Calculated properties

Calculations on MgNi₃Si₆ [R-3m] with DFT (r2SCAN) yield a mean Bader charge (Mg) of 1.60 e, a mean Bader charge (Ni) of -1.10 e and a mean Bader charge (Si) of 0.28 e.
With r²SCAN+rVV10, we obtain for PdSe₂S₄Br₂ [P-1] a mean Bader charge (Pd) of 0.36 e, a mean Bader charge (Se) of 0.34 e, a mean Bader charge (S) of -0.06 e and a mean Bader charge (Br) of -0.39 e.
Calculations on ErCrTeO₆ [P-31c] with r²SCAN+U yield a mean Bader charge (Er) of 2.32 e, a mean Bader charge (Cr) of 1.89 e, a mean Bader charge (Te) of 3.44 e and a mean Bader charge (O) of -1.28 e.
With DFT (r2SCAN), we obtain for GeS₂ [I-42d] a mean Bader charge (Ge) of 1.42 e and a mean Bader charge (S) of -0.71 e.
Calculations on NaAu₂Sb₂ [C2/m] with r²SCAN+rVV10 yield a mean Bader charge (Na) of 0.85 e, a mean Bader charge (Au) of -0.54 e and a mean Bader charge (Sb) of 0.11 e.
With r²SCAN+U, we obtain for MgCdNp₂O₈ [Cmmm] a mean Bader charge (Mg) of 1.78 e, a mean Bader charge (Cd) of 1.41 e, a mean Bader charge (Np) of 2.85 e and a mean Bader charge (O) of -1.11 e.
With DFT (r2SCAN), we obtain for ScHfPd₄ [C2/m] a mean Bader charge (Sc) of 1.64 e, a mean Bader charge (Hf) of 1.76 e and a mean Bader charge (Pd) of -0.85 e.
Calculations on Sc₃SbSe₂ [C2/c] with DFT (r2SCAN) yield a mean Bader charge (Sc) of 1.59 e, a mean Bader charge (Sb) of -1.69 e and a mean Bader charge (Se) of -1.54 e.
Calculations on NaBiCr2O8 [I-4m2] with DFT (r2SCAN) yield a mean Bader charge (Na) of 0.90 e, a mean Bader charge (Bi) of 2.20 e, a mean Bader charge (Cr) of 2.19 e and a mean Bader charge (O) of -0.94 e.
With DFT (r2SCAN), we obtain for Mg₆InBi [P4/mmm] a mean Bader charge (Mg) of 1.08 e, a mean Bader charge (In) of -3.84 e and a mean Bader charge (Bi) of -2.61 e.
With DFT (r2SCAN), we obtain for HfGaSn [Cmcm] a mean Bader charge (Hf) of 1.32 e, a mean Bader charge (Ga) of -0.87 e and a mean Bader charge (Sn) of -0.45 e.
With DFT (r2SCAN), we obtain for Sr₁₁Zn₄In₉ [Cmmm] a mean Bader charge (Sr) of 1.27 e, a mean Bader charge (Zn) of -0.92 e and a mean Bader charge (In) of -1.14 e.
With r²SCAN+rVV10, we obtain for Mg(ClO₄)₂·4H₂O [C2/m] a mean Bader charge (Mg) of 1.79 e, a mean Bader charge (H) of 0.64 e, a mean Bader charge (Cl) of 3.38 e and a mean Bader charge (O) of -1.14 e.
Calculations on Hf₄AlGe₇ [I-4m2] with DFT (r2SCAN) yield a mean Bader charge (Hf) of 1.43 e, a mean Bader charge (Al) of 0.79 e and a mean Bader charge (Ge) of -0.93 e.
With r²SCAN+U+rVV10, we obtain for V(SO₄)₂ [C2/m] a mean Bader charge (V) of 2.26 e, a mean Bader charge (S) of 4.01 e and a mean Bader charge (O) of -1.28 e.
With DFT (r2SCAN), we obtain for ScPd₂Cu₂ [C2/m] a mean Bader charge (Sc) of 1.63 e, a mean Bader charge (Pd) of -0.69 e and a mean Bader charge (Cu) of -0.13 e.
Calculations on TlReOBr₄ [C2/m] with r²SCAN+rVV10 yield a mean Bader charge (Tl) of 0.69 e, a mean Bader charge (Re) of 1.98 e, a mean Bader charge (O) of -1.00 e and a mean Bader charge (Br) of -0.42 e.
With r²SCAN+U+rVV10, we obtain for K₂Cu(C₂O₄)₂·4H₂O [P2₁/c] a mean Bader charge (K) of 0.89 e, a mean Bader charge (Cu) of 1.24 e, a mean Bader charge (H) of 0.62 e, a mean Bader charge (C) of 1.74 e and a mean Bader charge (O) of -1.24 e.
With DFT (r2SCAN), we obtain for FeNi₃ [P4/mmm] a mean Bader charge (Fe) of 0.34 e and a mean Bader charge (Ni) of -0.11 e.
Calculations on Pd₆Cu₂Sb [C2/m] with DFT (r2SCAN) yield a mean Bader charge (Pd) of -0.21 e, a mean Bader charge (Cu) of 0.27 e and a mean Bader charge (Sb) of 0.69 e.
With DFT (r2SCAN), we obtain for MgInAlF₆ [P312] a mean Bader charge (Mg) of 1.79 e, a mean Bader charge (In) of 0.98 e, a mean Bader charge (Al) of 2.63 e and a mean Bader charge (F) of -0.90 e.
With DFT (r2SCAN), we obtain for Na₄Al₃Ge₃O₁₂Br sodalite a mean Bader charge (Na) of 0.89 e, a mean Bader charge (Al) of 2.57 e, a mean Bader charge (Ge) of 2.52 e, a mean Bader charge (O) of -1.50 e and a mean Bader charge (Br) of -0.86 e.
Calculations on MgZrO₃ [Pnma] with DFT (r2SCAN) yield a mean Bader charge (Mg) of 1.76 e, a mean Bader charge (Zr) of 2.68 e and a mean Bader charge (O) of -1.48 e.
Calculations on Ba₂Ag₃In₅ [P-4m2] with DFT (r2SCAN) yield a mean Bader charge (Ba) of 1.28 e, a mean Bader charge (Ag) of -0.47 e and a mean Bader charge (In) of -0.23 e.
With r²SCAN+rVV10, we obtain for Fr₂HgPo₂ [C2/m] a mean Bader charge (Fr) of 0.75 e, a mean Bader charge (Hg) of -0.09 e and a mean Bader charge (Po) of -0.71 e.
Calculations on Sc₈Ag [I4/mmm] with DFT (r2SCAN) yield a mean Bader charge (Ag) of -2.26 e.
Calculations on RbTlFeCl4 [P-1] with r²SCAN+U+rVV10 yield a mean Bader charge (Rb) of 0.86 e, a mean Bader charge (Tl) of 0.78 e, a mean Bader charge (Fe) of 1.28 e and a mean Bader charge (Cl) of -0.73 e.
With DFT (r2SCAN), we obtain for Zr₆MnGa₂ [P-62m] a mean Bader charge (Zr) of 0.89 e, a mean Bader charge (Mn) of -1.92 e and a mean Bader charge (Ga) of -1.72 e.
With DFT (r2SCAN), we obtain for Fe₅Ni [Cmmm] a mean Bader charge (Fe) of 0.08 e and a mean Bader charge (Ni) of -0.42 e.
Calculations on LuSc2Pd4Si4 [Immm] with DFT (r2SCAN) yield a mean Bader charge (Lu) of 1.72 e, a mean Bader charge (Sc) of 1.60 e, a mean Bader charge (Pd) of -0.93 e and a mean Bader charge (Si) of -0.30 e.
Calculations on V₅Cr [Cmmm] with DFT (r2SCAN) yield a mean Bader charge (V) of 0.14 e and a mean Bader charge (Cr) of -0.71 e.
With r²SCAN+rVV10, we obtain for C₆H₁₀O₆ [C2] a mean Bader charge (C) of 0.91 e, a mean Bader charge (H) of 0.18 e and a mean Bader charge (O) of -1.21 e.